rev-vdW-DF2 with spin-orbit coupling gives a 6-layer stack of BN in Ab Bc Ca Ab Ca Ab stacking (stacking sequence read from the bottom up, capital letters denote anions) (remark: not checked against measurements) a layer-projected weight of the valence band maximum (VBM) on layer 6 from the bottom of 0.00 %, a vacuum-aligned CBM at M (top-side vacuum reference) of -1.649 eV, a CBM weight on layer 1 from the bottom of 2 %, a CBM weight on layer 2 from the bottom of 10 %, a CBM weight on layer 3 from the bottom of 24 % and a CBM weight on layer 4 from the bottom of 48 %.